First-principles data

r²SCAN + SOC run on B-Ta2O5, positive charge carriers (holes) finished: S (300 K, doping 1e+18 cm⁻³) = 689 μV K⁻¹, S (300 K, doping 1e+19 cm⁻³) = 491 μV K⁻¹, S (300 K, doping 1e+20 cm⁻³) = 296 μV K⁻¹, S (300 K, doping 1e+21 cm⁻³) = 121 μV K⁻¹
HSE06 + SOC run on SrZnAsF (space group P4/nmm) finished: intrinsic electrical conductivity divided by the relaxation time at 900 K = 0.0013 ×10¹⁸ per Ω m s
r²SCAN run on CuIn3P2S2 (space group P-4m2), at 600 K finished: phonon frequency below which 50% of the heat is carried = 35 cm^-1, phonon frequency below which 90% of the heat is carried = 83 cm^-1
r²SCAN run on Ba2ZnTeO6 (space group Fm-3m), at 300 K finished: force from third-order IFCs as % of that from second-order IFCs at classical thermal displacements = 16, 4ph percentage of the scattering rate of heat-carrying modes = 13, percentage contribution of tunneling to thermal conductivity = 6